Calculated properties

crystal; space group; system; theory; remark; result
gaseous BCl2(NHtBu); -; name: (tert-butylamino)dichloroborane; binary-encounter-Bethe (BEB) theory on G0W0 levels//ωB97X-D3(BJ); not checked against measurements; electron energy at the peak of the ionization cross section 72 eV
amorphous Ga2O3; -; "Ga atom (bonded to 5 O; 3.31 Å from the defect) at an O vacancy holding one H (charge +1; as H on metal; the missing O was bonded to 3 Ga; nearest metals Ga at 1.9 Å, Ga at 2.2 Å, Ga at 2.6 Å, Ga at 2.7 Å and Ga at 2.9 Å)"; LAK on r2SCAN geometries; "such values missed their lab check; a learned potential made the glass"; quadrupole coupling C_Q of ⁷¹Ga 10.4 MHz
additional C atom in a-Ta50Si20N30; -; mean over cells, without zero-point energy; DFT (r2SCAN); "not checked against measurements; a cell of the glass isn't fully settled; a most stable site has a host atom moved to another place, and a lower one may have been missed; a learned potential made the glass"; solution energy at the most stable site (per atom, from diamond) -0.56 eV
4H-SiC; P63mc; As on Si's site next to vanadium (V, which isn't a vacancy) on Si's site, on the hexagonal site of Si and the quasi-cubic site of Si, net spin 1 μB at charge +1 and 2 μB at charge 0; DFT (r2SCAN); such values missed their lab check; "relaxation energy (charge +1, from the geometry of charge 0) 0.33 eV; Huang Rhys factor (charge +1, from the geometry of charge 0) 4.0; effective phonon energy (charge +1, along the +1/0 configuration coordinate) 73 meV; relaxation energy (charge 0, from the geometry of charge +1) 0.32 eV; Huang Rhys factor (charge 0, from the geometry of charge +1) 4.0; effective phonon energy (charge 0, along the +1/0 configuration coordinate) 72 meV"
ordered Hf0.5Zr0.5O2; P-1; hafnium-site beryllium (Be_Hf), an ordered alloy; DD-RSH-CAM; this charge state isn't settled; "distance from the Be atom to its nearest neighbour, O (charge +2) 1.63 Å; displacement of the Be atom from the lattice site (charge +2) 0.93 Å; distance from the Be atom to its nearest neighbour, O (charge +1) 1.57 Å; displacement of the Be atom from the lattice site (charge +1) 1.04 Å; distance from the Be atom to its nearest neighbour, O (charge -2) 1.53 Å; displacement of the Be atom from the lattice site (charge -2) 1.07 Å"
gas-phase ligand-exchange reaction Ta(CH3)3I2 + Al(CH3)3 → Ta(CH3)4I + Al(CH3)2I; -; -; ωB97X-D3(BJ); -; "Ta-C distance (new bond in the first product) 2.15 Å; Ta-C Mayer bond order (new bond in the first product) 1.11; Hirshfeld charge on the Ta in the first product 0.69 e; Al-I distance (new bond in the second product) 2.47 Å; Al-I Mayer bond order (new bond in the second product) 1.13; Hirshfeld charge on the Al in the second product 0.53 e"
low-density non-crystalline InGaZnO4 (mass density 5.24 g/cm³); -; "Zn atom (bonded to 3 O; to 4 O without the defect; 2.53 Å from the defect) at an O vacancy with one H 2.8 Å away (charge -1; as H on metal; the missing O was bonded to 2 Ga and 2 Zn; the metals nearest to the vacant site are Ga at 1.5 Å, Ga at 1.6 Å, Zn at 2.5 Å, Zn at 2.8 Å and Ga at 3.6 Å)"; LAK on r2SCAN geometries; "such values missed their lab check; a learned potential made the glass; metals trap two of the electrons, and in HSE06 such forms are almost never as stable as charge +1"; quadrupole coupling C_Q of ⁶⁷Zn 53.8 MHz
Mo(CO)6 adsorbed on the bare (0001) facet of Ti; -; coverage 0.84 per nm², intact; r2SCAN+rVV10; "may include a change of the slab's magnetic state; the slab's magnetism is unchecked; the slab's magnetism is probably much exaggerated; at best metastable, as a reacted form is lower in r2SCAN+rVV10; some Bader basins are ill defined"; net Bader charge on the adsorbate -6.86 e
amorphous InGaZnO_x (In/Ga/Zn molar ratio 2/1/2); -; "15 O atoms (those within 4 Å of the defect) at an O vacancy holding one H (charge +1; as H on metal; the missing O was bonded to 1 Ga and 3 Zn; nearest metals Zn at 2.0 Å, Zn at 2.2 Å, Ga at 2.3 Å, Zn at 2.7 Å and Zn at 3.3 Å)"; DFT (r2SCAN); "not checked against measurements; a learned potential made the glass; without the cell's charged background, about 0.2 eV higher per unit of positive charge"; mean initial-state O 1s binding-energy shift (relative to the same atoms without the defect) 0.16 eV
V_O with added H near the a-HfO2/a-Al2O3 interface; -; 0.9 Å into the amorphous HfO2 from interface 1; TASK; "one site in one model; a metastable level in HSE06; the glass itself may hold the carrier; includes a wider rearrangement of the stack; the same calculation in HSE06 missed its lab check"; transition level above valence band of amorphous HfO2 (+1/0) 4.48 eV
monoclinic HfO2; P21/c; hafnium-site iridium (Ir_Hf), charge +2, spin 3/2, about C1 symmetry; hybrid DFT (HSE06); the ground state is unsure; "net spin on all the Hf atoms 0.02 electrons; net spin on all the Ir atoms 1.64 electrons; net spin on all the O atoms 1.34 electrons"
loss of one H atom from adsorbed HCOOH to the Ru(0001) surface, leaving HCOO* and H*, at a fluorine precoverage of 11.8 atoms per nm²; -; 1.02 nm² cell; harmonic transition-state theory on rev-vdW-DF2; this method missed its lab check on clean surfaces' barriers; "log10 of the forward rate constant in s⁻¹ (200 °C) -4.2; log10 of the forward rate constant in s⁻¹ (300 °C) -1.3; log10 of the forward rate constant in s⁻¹ (400 °C) 0.8; log10 of the backward rate constant in s⁻¹ (300 °C, per site at unit coverages) 7.5; log10 of the reaction probability per collision from the gas (300 °C, if the layer doesn't block it) -7.1"
hydroxyl-terminated α-Al2O3(0001), 15.3 bridging OH per nm²; -; "reaction (O)2AlMe* + H2O → (O)2Al(OH)* + CH4 (co-reactant's ligand exchange; following O-H* + AlMe3 → O-AlMe2* + CH4 and then O-H* + O-AlMe2* → (O)2AlMe* + CH4; the grafted Al is bonded to two O and one OH of the surface), 1.37 nm² cell"; transition-state theory on ωB97M-V//r2SCAN+rVV10; r2SCAN+rVV10 missed its lab check on barriers; "log10 of the rate of crossing the barrier in s⁻¹ (from the gas at 1 Torr, per free site, 100 °C) -6.5; log10 of the rate of crossing the barrier in s⁻¹ (from the gas at 1 Torr, per free site, 200 °C) -4.8; log10 of the rate of crossing the barrier in s⁻¹ (from the gas at 1 Torr, per free site, 300 °C) -3.7; log10 of the rate of crossing the barrier in s⁻¹ (from the gas at 1 Torr, per free site, 400 °C) -2.8; log10 of the rate constant of crossing the barrier in s⁻¹ (from the adsorbed state, 100 °C) -3.7; log10 of the rate constant of crossing the barrier in s⁻¹ (from the adsorbed state, 200 °C) -0.4"
Si2N2O; Cmc21; Al on Si's site next to O on N's site, charge +1, spin 1/2, about C1 symmetry, nucleus: Si with 1 O at 1.60 Å and 3 N at 1.70 to 1.76 Å, 1.76 Å from the atom with the most spin; r2SCAN on HSE06 geometries; the isotropic part lacks core polarization; "isotropic ²⁹Si hyperfine coupling a 21.7 MHz; axial ²⁹Si hyperfine coupling b (A∥ = a + 2b) -0.28 MHz"
complex between the products WH2(O)F2 and HF of the gas-phase WH(O)F3 + H2 protolysis; -; singlet; ωB97M-V//ωB97X-D3(BJ); not checked against measurements; enthalpy at 298 K relative to the separated reactants 77.1 kJ/mol
gas-phase ligand-exchange reaction WH(O)Cl3 + SiH4 → WH2(O)Cl2 + SiH3Cl; -; -; ωB97M-V//ωB97X-D3(BJ) (ωB97X-V for some structures); "not checked against measurements; part of the path wasn't followed, so the barrier may be higher"; activation enthalpy at 298 K (from separated reactants, singlet path) 66.5 kJ/mol
CHCH(CH)O adsorbed on Ir(100); -; -; rev-vdW-DF2; -; "net Bader charge on the adsorbate -0.69 e; work function change on adsorption (one adsorbate per 1.19 nm²) -0.40 eV; highest harmonic wavenumber of the adsorbate 3000 cm-1"
Tb-substituted polar orthorhombic HfO2 with Tb on 6.25% of cation sites and 1.56% of the O sites vacant to compensate it; -; stress-free, one quasi-random Hf30Tb2O63 cell, uniform polarization reversal with oxygen crossing the cation planes, through Pbcm; r2SCAN+rVV10; 4f levels left out; "volume per cation site (at the transition state) 32.83 Å³; calculated band gap (at the transition state) 3.79 eV"
hexagonal VSi2; P6222; carbon–vacancy complex (C_i–Va_V), in a hole beside the vacant site; DFT (r2SCAN); not checked against measurements; "formation energy relative to that of off-center C on V's site -0.94 eV; formation energy relative to that of C's most stable site (extreme V-rich limit, where a native defect costs no energy) 2.86 eV; formation energy relative to that of C's most stable site (extreme Si-rich limit, where a native defect costs no energy) 0.00 eV; formation energy relative to that of C's most stable site (chemical potentials midway between their two extremes) 0.84 eV"
amorphous HfF4 model; -; ligand transfer F* + AlCl2(CH3) → Cl* + AlFCl(CH3), which hands Cl to a top Hf atom (originally bonded to 6 F), 1.39 nm² cell; r2SCAN+rVV10; one site of one small amorphous model; length of the new Cl-Hf bond in the product 2.32 Å
fluorine interstitial near the heterointerface of an amorphous Al2O3 film on amorphous InGaZn4O7; -; 0.1 Å into the amorphous Al2O3 from interface 1, bonded to 1 Al + 1 Zn at charge +1, bonded to 2 Al at charge -1; hybrid DFT (HSE06); "one site in one model; a metastable level; the glass itself may hold the carrier; includes a wider rearrangement of the stack; the defect moves or rebonds away from this site; not converged with the cell's size; this method missed its lab check"; "vertical level above valence band of amorphous InGaZn4O7 (charge 0 to -1) 2.13 eV; relaxation energy after the vertical transition (charge 0 to -1) 1.52 eV; mass-weighted displacement ΔQ between the charge states (0/-1) 3.6 amu^½ Å"
hexagonal ZnS; P63mc; mode I cleavage on (0001), wurtzite structure, cut between atomic planes 2.34 Å apart, with Zn outermost on one side and S on the other; PBEsol on rescaled r2SCAN geometries; not checked against measurements; peak traction (in rigid separation, estimated at r2SCAN's peak opening) 16.8 GPa
near-interface V_N, SiO2 on the polar faces of GaN; -; 0.7 Å into the GaN from interface 2, the N face, (000-1), of GaN against SiO2, at a site bonded to 3 Ga + 1 Si; TASK; "one site in one model; the defect moves or rebonds away from this site; includes a wider rearrangement of the stack; the same calculation in HSE06 missed its lab check"; transition level above valence band of GaN (+3/+1) 0.99 eV
monoclinic ZrO2; -; zirconium-site barium (Ba_Zr), charge -1, spin 1/2, about C1 symmetry, nucleus: Zr with 7 O at 2.02 to 2.35 Å, 2.14 Å from the atom with the most spin; PBEsol on HSE06 geometries; this charge is never the stable one; "quadrupole coupling eQVzz/h of ⁹¹Zr -26.0 MHz; net spin on the atom (in its Voronoi cell) 0.005 electrons"